orthorhombic La2Rh2PdSi3 (Amm2, no. 38); r2SCAN meta-GGA; formation energy -1.11 eV/atom
IrNi2Si6 (I4/mmm); DFT-LDA (remark: doubtful: it includes the strain energy of another functional's geometry); formation energy -0.50 eV/atom
Zr6GaSi (P-6m2); optB88-vdW (remark: doubtful: it includes the strain energy of another functional's geometry); formation energy -0.33 eV/atom
trigonal Cd2HgSSe2 (P-3m1, no. 164); DFT-LDA; formation energy -0.38 eV/atom
AlIn3Se4 (Cm), P1 order with 0% unlike pairs; PET-MAD-S 1.6+D3(BJ) (machine-learned potential); formation energy -0.69 eV/atom
tetragonal Zr3Rh2Cu (P4/mmm, no. 123); DFT (PBEsol); formation energy -0.57 eV/atom
monoclinic MnPt2Ni4 (C2/m, no. 12); HSE06 hybrid DFT (remark: doubtful: it includes the strain energy of another functional's geometry); formation energy -0.27 eV/atom
tetragonal Cu3Sn2Sb (P4/mmm, no. 123); HSE06 hybrid DFT (remark: doubtful: it includes the strain energy of another functional's geometry); formation energy 0.21 eV/atom
tetragonal Hf2Ir2Co2ZnIn (P-4m2, no. 115); MS0; formation energy -0.61 eV/atom
HfSnS4 (P-4m2); DFT (PBEsol); formation energy -0.99 eV/atom
V5Ru (P4/mmm); r2SCAN meta-GGA; formation energy -0.23 eV/atom
trigonal V6NiP (P3, no. 143); r²SCAN+rVV10 (remark: doubtful: it includes the strain energy of another functional's geometry); formation energy -0.42 eV/atom
tetragonal AgLiWO4 (I-4, no. 82); WC; formation energy -1.75 eV/atom
Nb2CoNiSi4 (Pm); DFT (PBEsol); formation energy -0.57 eV/atom
monoclinic PtAu5 (C2/m, no. 12); PET-OMat-S (machine-learned potential); formation energy 0.00 eV/atom
NiNb2O6 (P42/mnm); DFT (PBEsol); formation energy -2.25 eV/atom
tetragonal PBr5 (phosphorus pentabromide) (P4/nmm, no. 129); r²SCAN+D3(BJ); formation energy -0.43 eV/atom; vs measured: PBr5 (Pbcm): formation enthalpy = -64.5 kcal/mol (298 K)
FeB-type hafnium monosilicide; MACE-MPA-0 (machine-learned potential); formation energy -0.83 eV/atom; vs measured: formation enthalpy = -34 kcal/mol, or -0.737 eV/atom (298 K, listed as formation energy)
monoclinic InAl2As3 (Cm, no. 8), Cm atomic arrangement; AM05; formation energy -0.32 eV/atom
trigonal LaPtGaO6 (P312, no. 149); optB88-vdW; formation energy -1.82 eV/atom
monoclinic BaTeBr6 (C2/m, no. 12); PET-MAD-S 1.6 (machine-learned potential); formation energy -1.30 eV/atom
AgNa4Cl5 (Immm); r²SCAN+rVV10 (remark: doubtful: it includes the strain energy of another functional's geometry); formation energy -1.84 eV/atom
cubic Ru6CoAu (Pm-3, no. 200); LAK (remark: doubtful: it includes the strain energy of another functional's geometry); formation energy 0.48 eV/atom
orthorhombic Cu2PbSeTe2 (Cmc2_1, no. 36); SevenNet-0 (machine-learned potential); formation energy -0.17 eV/atom
tetragonal Cd3BeS3Se (P4/mmm, no. 123); MS2 (remark: doubtful: it includes the strain energy of another functional's geometry); formation energy -0.39 eV/atom
Ba2CaMgCd2Bi2As2 (Cm); PET-MAD-S 1.6 (machine-learned potential); formation energy -0.90 eV/atom
orthorhombic Nb2WCo4Cu (Pmmm, no. 47); r2SCAN meta-GGA; formation energy 0.12 eV/atom
monoclinic Hf2ReS3Se3 (Cm, no. 8); rev-vdW-DF2 (remark: doubtful: it includes the strain energy of another functional's geometry); formation energy -1.07 eV/atom
monoclinic Pt2BiSbAs2 (P2_1, no. 4); r2SCAN meta-GGA; formation energy -0.46 eV/atom
In5AlP3Sb3 (Amm2); AM05 (remark: doubtful: it includes the strain energy of another functional's geometry); formation energy 0.05 eV/atom
VRuCoSi3 (Pmm2); OFR2 (remark: doubtful: it includes the strain energy of another functional's geometry); formation energy -0.39 eV/atom
rhombohedral CoNiSe3 (R-3, no. 148); optB88-vdW; formation energy -0.29 eV/atom